Calculated properties

Crystal  Space group  Case  Theory  Result
AlOCl (aluminium oxychloride)  Pca21  -  HSE06+D3  calculated smallest valence-to-conduction band gap at the same k-point 5.689 eV; hole effective mass mh* harmonically averaged over directions 1.678 m_e
ZrIn2(001)  I41/amd  film 20.3 angstroms in thickness  DFT-PBEsol  surface formation energy 1.20 J/m²
SnPt3S8  P-3m1  -  r²SCAN+D3(BJ)  cell volume per atom 19.8 Å^3/atom
Y4FeZn3  P4/mmm  Ga_Zn (14-fold site), 1 in every 12 substituted  SevenNet-0 (machine-learned potential)  ΔE_sub -0.83 eV
CdHg2ZnTe4  P-4m2  Sb substituting for Cd, 1 in 4  DFT-HSE06  calculated largest energy gap near the Fermi level 0.546 eV; calculated energy gap between occupied and unoccupied states 0.000 eV
MgYCo2Cu2  Imm2  -  SevenNet-l3i5 (machine-learned potential)  formation enthalpy -0.18 eV atom⁻¹
CoNi3  P4/mmm  -  MEAM (force field)  incompressibility 198 GPa
LaPd  P21/m  -  DFT-PBEsol  θD from the mean sound velocity 182.0 K